DFT results

r2SCAN+rVV10 run on Mo(110)-(2×1) with 0.5 ML of O in threefold hollow sites, surface O atom (bonded to 3 Mo, and to Al of the adsorbate; 0.2 Å above the adsorbate-free surface's top heavy atom) beside intact adsorbed AlCl3, θ = 0.89 nm⁻² (remark: at best metastable, as a reacted form is lower) finished: shortest bond length O-Mo = 2.11 Å, longest bond length O-Mo = 2.25 Å, bond length O-Al (to the adsorbate) = 1.78 Å
r2SCAN on r2SCAN+rVV10 geometries run on bare monoclinic ZrO2(-111), reacted HBr (split into Br (on Zr) and H (on O)), coverage 0.75 per nm² (remark: other products may be lower) finished: shift of the vacuum level by the adsorbate (relative to the adsorbate-free surface) = 0.19 eV
LAK on r2SCAN geometries run on amorphous In-Ga-Zn oxide (In:Ga:Zn = 2:2:1), H atom (neighbours In at 1.84 Å (which has 5 O), In at 1.90 Å (5 O); nearest O at 2.52 and 2.56 Å) at interstitial H (charge -1; as H on metal; nearest metals In at 1.8 Å, In at 1.9 Å, Ga at 2.7 Å, Ga at 3.2 Å and In at 3.4 Å) (remark: such values missed their lab check, which had only other elements; a learned potential made the glass; usually not the lowest form at this charge) finished: quadrupole coupling C_Q of ²H = 0.065 MHz, field-gradient asymmetry η = 0.33
ωB97M-V//r2SCAN+rVV10 run on amorphous Si3N4 with 4.3×10¹⁴ cm⁻² NH2 and 4.3×10¹⁴ cm⁻² NH, reaction C2H5S2* + H* → ethanedithiol at a full inhibitor layer of 1,2-ethanedithiol (bound by ethanedithiol + NH2* → C2H5S2* + NH3; 3.4 per nm²), in-plane cell area 1.16 nm² (remark: r2SCAN+rVV10 missed its lab check on layers' densities and losses; its edge-sharing tetrahedra may be unusually reactive; one patch of a glass that a learned potential made; the reference surface relaxed to a lower form; the slab has a lower form) finished: reaction energy (to the separated products) = 3.56 eV
r2SCAN+rVV10 with PBEsol's Born charges and ε∞ run on rutile TiO2 with 2 La for Ti and 1 O vacancy in 8 formula units, lowest arrangement found, (110) film at 0% biaxial strain, space group P1, the ideal rutile cell's axes a ≤ b, single domain at 0 K and fixed strain (remark: this method missed its lab check; the rutile cell is partly reconstructed; for one orientation of the dopants; undoped rutile TiO2 comes out much too soft) finished: mean static permittivity = 23.7, static permittivity normal to the film = 13.9, static permittivity along a = 22.7, static permittivity along b = 23.4, static permittivity along c = 25.1
r2SCAN+rVV10 run on clean Si0.25Ge0.75(001)-2×1, strained to the lattice of Si (−3.0%), reaction SiH3CH3(g) → SiH2CH3* + H* (dissociative adsorption) at the two atoms of one dimer (bare Si and bare Si), 2.36 nm² cell (remark: this method missed its lab check on barriers; one random arrangement of the alloy) finished: activation barrier (from the adsorbed state) = 0.31 eV, transition-state energy (relative to the separated reactants) = -0.21 eV, reverse barrier = 2.04 eV, overall barrier (largest rise from any state to a later one) = 0.31 eV
r2SCAN + Boltzmann transport with electron-phonon scattering run on Ti2SnC MAX phase (remark: this method missed its lab check on Hall coefficients for a constant mean free path; so anisotropic that a polycrystal's value can lie far from the mean) finished: ordinary weak-field Hall coefficient at 295 K (negative if electron-like) (field along a) = -2.75 ×10⁻¹⁰ m³/C, ordinary weak-field Hall coefficient at 295 K (negative if electron-like) (field along c) = -1.07 ×10⁻¹⁰ m³/C, ordinary weak-field Hall coefficient at 295 K (negative if electron-like) (averaged over directions) = -2.19 ×10⁻¹⁰ m³/C, phonon-limited Hall mobility at 295 K (from the means over directions) = 16 cm²/(V s)
PBEsol run on Al8Mo3 (C2/m, No. 12), missing Mo atom (VMo), β = 101° (remark: the same calculation in r2SCAN missed its lab check on diffusion in compounds) finished: effective formation energy (stoichiometric crystal at 300 °C) = 1.66 eV
HSE06 on r2SCAN+rVV10 geometries run on 180° polarization domain wall on (11-20) in wurtzite-structure AlN, armchair IDB, +1% biaxial strain in the c-plane (remark: not checked against measurements; small changes of the gap are unreliable) finished: theoretical band gap (of a single domain, on the supercell's k-mesh) = 5.41 eV, theoretical band gap (with the walls, on the supercell's k-mesh) = 5.29 eV, valence band edge relative to a single domain's = 0.10 eV, conduction band edge relative to a single domain's = -0.03 eV
rev-vdW-DF2//r2SCAN+rVV10 run on bare W(110) slab, methoxo(methyl)bis(methylcyclopentadienyl)hafnium adsorbed on a full inhibitor layer of ethanol (bound by EtOH → C2H5O* + ½ H2; 6.7 per nm²), in-plane cell area 1.48 nm² (remark: not checked against measurements) finished: molecular adsorption energy (negative if bound) = -0.64 eV
PBEsol run on Ba3Cd2Sb4 (C2/m, No. 12), relaxed using the r2SCAN functional, b the shortest axis and a the longest (remark: without dispersion, so weakly bound layers or chains may lie too far apart) finished: product ρλ of resistivity and mean free path (constant mean free path, from the conductivity's mean over directions) = 127 ×10⁻¹⁶ Ω m²
r2SCAN run on amorphous InGaZnO4, Zn atom (bonded to 5 O; to 4 O without the defect; 3.76 Å from the defect) at an O vacancy holding one H (charge +1; as H on metal; the missing O was bonded to 1 In, 1 Ga and 1 Zn; nearest metals In at 1.9 Å, Ga at 2.3 Å, Zn at 2.4 Å, In at 2.8 Å and In at 3.4 Å) (remark: such values missed their lab check; a learned potential made the glass) finished: quadrupole coupling C_Q of ⁶⁷Zn = 36.3 MHz, field-gradient asymmetry η = 0.76